According to WC, K2BaMoWO8 [R3m] (remark: doubtful: the cell and its end members may not have kept one structure) has an energy of mixing from K2BaMo2O8 and K2BaW2O8 in the R-3m structure of 0.049 meV/atom.